First-principles data

abstraction Zn(C$_2$H$_5$)$_2$(g) + NH$_2$(g) → Zn(C$_2$H$_4$)(C$_2$H$_5$)(g) + NH$_3$(g) by ωB97X-D3(BJ) -> net atomic charge of Zn in the first product by Hirshfeld partitioning 0.46 e, distance between the newly bonded N and H atoms in the second product 1.01 Å, MBO(N–H) for the new bond in the second product 1.00, partial atomic charge of nitrogen in the second product (Hirshfeld method) -0.33 e